First-principles data

HfO2 (Pca21), F on O's site next to F on O's site, in its lowest form at each charge; HSE06 (remark: the pair may not be bound; not checked against measurements); hydrostatic strain-induced shift in formation energy for charge state q = +2 at ΔV/V = -1.5%, with E_F at the valence band maximum 29 meV; hydrostatic strain-induced shift in formation energy for charge state q = +2 at ΔV/V = +1.5%, with E_F at the valence band maximum -41 meV; change in defect formation energy at -2% biaxial strain in the (001) plane for charge state +2, with the Fermi level at the VBM 99 meV; change in defect formation energy at +2% biaxial strain in the (001) plane for charge state +2, with the Fermi level at the VBM -100 meV; change in defect formation energy at -1% strain under uniaxial stress along [100], charge state +2, Fermi level at the VBM 49 meV; change in defect formation energy at +1% strain under uniaxial stress along [100], charge state +2, Fermi level at the VBM -49 meV
Ge (germanium), Li substitutional, charge -1, 2 unpaired electrons, no free-carrier scattering, 1e20 defects/cm³; HSE06 (partly with r2SCAN force constants) + T-matrix and Boltzmann transport (remark: the same calculation in r2SCAN missed its lab check on dopants that give free carriers; leaves out scattering by the defect's spin or reorientation; rough, as its electronic state depends on the k-points; rough, as an atom is too loosely held to be harmonic); phonon thermal conductivity degradation (T = 300 K) 63 %; excess thermal resistivity at 300 K 26 m K/kW
silylation channel of the gas-phase SiHCl3 + SiH4 reaction leading to SiH3SiCl3 + H2; ωB97X-D3(BJ); reacting Si-H bond length in reactant 1 1.47 Å; first-reactant Mayer bond order for the Si–H bond that undergoes reaction 0.94; Si partial charge in the first reactant (Hirshfeld scheme) 0.35 e; H–Si interatomic distance for the bond undergoing reaction in the second reactant 1.48 Å; MBO of the reacting H–Si bond in reactant 2 0.96
amorphous mixed oxide of indium, gallium and zinc in the atomic proportions 2:1:3, O atom (bonded to 2 In and 2 Zn; 2.76 Å from the defect) at interstitial H (charge +1; as a hydroxyl; nearest metals Zn at 2.3 Å, Zn at 2.4 Å, Ga at 2.5 Å, In at 2.9 Å and In at 2.9 Å); r2SCAN (remark: such values missed their lab check; a learned potential made the glass); electric quadrupole coupling constant C_Q of the O-17 nucleus -3.05 MHz; electric-field-gradient (EFG) asymmetry η 0.58
ordered Hf0.5Zr0.5O2 (P21, monoclinic), Ta at the Hf position, an ordered alloy; DD-RSH-CAM (remark: spin-orbit coupling matters here, and is left out; less sure for a partly filled d or f shell; a charge may not be stable; this method missed its lab check); transition level ε(0/1-) measured from the VBM 5.68 eV; transition level ε(0/1-) measured down from the CBM 1.06 eV; transition level ε(1-/2-) measured from the VBM 5.81 eV; transition level ε(1-/2-) measured down from the CBM 0.93 eV; transition level ε(2-/3-) measured from the VBM 5.97 eV; transition level ε(2-/3-) measured down from the CBM 0.77 eV
cubic calcium fluoride, native F interstitial, in its lowest form at each charge; DD-r2SCAN (remark: not checked against measurements); V_rel (q = 0) 6.0 Å³
isolated slab with 5 metal-atom layers built from bulk P21/c ZrO2 in the (111) orientation, with 4 × (O replaced by NH) on each face per 49 Å² cell; one-shot HSE06 on r2SCAN+rVV10 orbitals and geometries (remark: not checked against measurements; sensitive to the arrangement of H); ionization energy shift with respect to the bare film (referenced to the bulk band edge, average of both faces) -1.60 eV
dissociative ionization of gaseous WO2Br into WO2 + Br⁺ + 2 e⁻ by electron impact; r2SCAN-D4//ωB97X-D3(BJ) (remark: not checked against measurements); 0 K thermochemical limit for the reaction 16.17 eV
Co-substituted Al(111) (one host atom replaced in the top layer); rev-vdW-DF2 (remark: this method missed its lab check on pure metals; a lower magnetic state may have been missed; reference state: a lower magnetic state may have been missed); E_seg (vs. equivalent site 4.7 Å deep, negative when this site is preferred) 0.30 eV
the reaction Ir(C2H4)2(acac)* + H* → Ir(C2H4)2* + Hacac* on Ir(111), Hacac: acetylacetone (enol), acac: acetylacetonate; rev-vdW-DF2 (remark: this method missed its lab check; only an estimate, as no saddle converged); barrier height from the separately adsorbed reactants 0.37 eV
β-Si3N4(0001) with 6.0 OH and 6.0 NH per nm², etch step (*N)2(*NH)Si(OH) + HF(g) → (*N)2SiF(OH)···*NH2 (HF adding across the Si-N back bond (to *NH), with a neighbouring group of the surface as the proton's relay), 1.50 nm² cell; transition-state theory on HSE06-D3(BJ)//r2SCAN+rVV10 with a CCSD(T) cluster correction (remark: r2SCAN+rVV10 missed its lab check on barriers; the surface is metastable, as it has a lower form); common logarithm of the rate in s⁻¹ per empty site for crossing the barrier from the gas at 1 Torr and 25 °C -12.0; common logarithm of the rate in s⁻¹ per empty site for crossing the barrier from the gas at 1 Torr and 250 °C -5.9; common logarithm of the rate in s⁻¹ per empty site for crossing the barrier from the gas at 1 Torr and 600 °C -2.6; log base 10 of the per-second reaction rate constant of the adsorbed species at 25 °C -7.9; log base 10 of the per-second reaction rate constant of the adsorbed species at 250 °C 0.8; log base 10 of the per-second reaction rate constant of the adsorbed species at 600 °C 5.4
antiparallel 2L PtS2 at the AbC AcB → AbC BaC sliding midpoint, at -4% biaxial strain, sites lettered from the bottom, anions in capitals; rev-vdW-DF2 (remark: not checked against measurements; sensitive to the choice of valence shells); relative energy ΔE (reference: AbC AcB stacking) 18.87 meV per unit cell; vertical distance between the nearest atomic planes of adjacent layers 3.069 Å
amorphous InGaZnO4 generated with a cooling rate of 270 K/ps, Ga atom (bonded to 4 O at 1.82 to 1.89 Å) (the highest in coupling of 3 such), defect-free, quenched sample 6; LAK on r2SCAN geometries (remark: such values missed their lab check; a learned potential made the glass); ⁷¹Ga C_Q 31.3 MHz
step in which adsorbed NH3 and adsorbed I react to give adsorbed NH2 and adsorbed HI on Ru(0001); harmonic transition-state theory on RPBE//rev-vdW-DF2 (remark: only an estimate, as no saddle converged); common logarithm of the rate constant of the forward reaction in s⁻¹ per site, at 200 °C and unit coverages -10.8; common logarithm of the rate constant of the forward reaction in s⁻¹ per site, at 300 °C and unit coverages -6.9; common logarithm of the rate constant of the forward reaction in s⁻¹ per site, at 400 °C and unit coverages -4.1; lg(k_rev/s⁻¹) at 300 °C, site-normalised, unit coverages 11.3
gas-phase transition state leading from MoOCl4 + Si(OH)(OSiH3)3 to MoO(OH)Cl3 + SiCl(OSiH3)3, singlet path; second reactant: a molecular model of a lone silanol; surface modeled: silica; ωB97X-D3(BJ); Si···Cl separation in the nascent bond 2.30 Å; Mayer bond order of the incipient Si···Cl bond 0.65
a shorted capacitor of tetragonal (P4mm) PbTiO3 (001) between Pt(001) electrodes, 17 cation planes thick, ending in PbO, fcc Pt strained to fit the film, abrupt single-domain model, with Sr in place of all the outermost cations at its top interface, polarized away from the top interface, planes counted from the interface that the polarization points away from; r2SCAN+rVV10 (remark: not checked against measurements); layer-resolved density of states at E_F for cation layer 7 8.5e-07 per eV per cation; layer-resolved density of states at E_F for cation layer 8 1e-06 per eV per cation; layer-resolved density of states at E_F for cation layer 9 1.5e-07 per eV per cation; layer-resolved density of states at E_F for cation layer 10 2.8e-06 per eV per cation; layer-resolved density of states at E_F for cation layer 11 2.4e-06 per eV per cation; layer-resolved density of states at E_F for cation layer 12 5.8e-05 per eV per cation
clean GaN(10-10) surface, reaction N2H4(g) → N2H3* + H* (dissociative adsorption; N2H3 goes to the Ga atom and H to the N atom) at two bonded surface atoms (bare Ga and bare N), 1.32 nm² cell; r2SCAN+rVV10 (remark: this method missed its lab check on barriers); energy barrier measured from the adsorbed state 0.63 eV; relative energy of the transition state (zero = separated reactants) -1.56 eV; reverse reaction barrier 1.60 eV
amorphous mixed oxide of indium, gallium and zinc in the atomic proportions 1:3:2, O atom (neighbours Ga at 1.83 Å (which has 4 O), Zn at 1.93 Å (4 O), Zn at 1.96 Å (4 O); 2.37 Å from the defect) at interstitial H (charge 0; as H on metal; nearest metals Zn at 1.8 Å, Ga at 1.9 Å, Ga at 2.8 Å, Ga at 2.8 Å and Zn at 3.1 Å); r2SCAN (remark: a learned potential made the glass; this form is never the stable one in HSE06); site-projected s spin magnetisation (PAW sphere) 0.004 electrons; p-orbital spin population in the atom's PAW sphere 0.190 electrons
gas-phase dissociative electron attachment e⁻ + GeHMe → GeMe⁻ + H; PBE0-D3(BJ)//ωB97X-D3(BJ) (remark: not checked against measurements); 0 K thermochemical limit for the reaction 1.94 eV
Si(100)-(2×1), with one H on each dimer atom, reaction Hf(MeCp)2Me(OMe) → Hf(MeCp)2(OMe)* + Me* (opening one of the surface's Si-Si bonds; Hf(MeCp)2Me(OMe) = methoxo(methyl)bis(methylcyclopentadienyl)hafnium), 1.18 nm² cell, gas at 10 Pa; transition-state theory on ωB97M-V//r2SCAN+rVV10 (remark: r2SCAN+rVV10 missed its lab check on sticking probabilities; from a constrained structure, not a true saddle; with estimated vibrations); log10 k_fwd (k_fwd in s⁻¹, adsorbed reactant) at 250 °C -1.7
rhodium in place of an tungsten atom in amorphous Ru46W28N26, mean over sites; PBEsol on r2SCAN geometries (remark: not checked against measurements; a learned potential made the glass; only 2 sites gave a value; sites were chosen for an easy hop of the host's atom); vacancy exchange barrier with a neighboring W vacancy 0.98 eV
reaction Rh(acac)(cod)* → Rh(cyclo[CH2CH2CHCHCH2CHCHCH])(acac)* + H* on Rh(111) precovered with 2.5 CH3 per nm², 1.57 nm² cell, acac: acetylacetonate, cod: 1,5-cyclooctadiene; rev-vdW-DF2 (remark: this method missed its lab check on clean surfaces' barriers; the search may have missed a lower arrangement of the layer; any barrier to entering the layer is left out); apparent activation barrier, referenced to the gas-phase reactant -1.63 eV
an isolated pair of neutral Ca and Lu atoms, lowest electronic state found, positive if the Lu end is positive; scalar-relativistic r2SCAN; dipole moment at a separation of 0.3 Å -0.69 D; dipole moment at a separation of 0.35 Å -2.22 D; dipole moment at a separation of 0.4 Å -0.18 D; dipole moment at a separation of 0.45 Å -1.12 D; dipole moment at a separation of 0.5 Å -1.34 D; dipole moment at a separation of 0.6 Å -0.63 D
GaMe2Cl adsorbed on α-cristobalite SiO2(101) with 4.9 single silanols per nm², coverage 0.61 per nm², intact; r2SCAN+rVV10 in VASP (remark: this method missed its lab check; counts from the monomer, though the vapour can be largely dimers); binding energy to the surface (negative if bound) -1.14 eV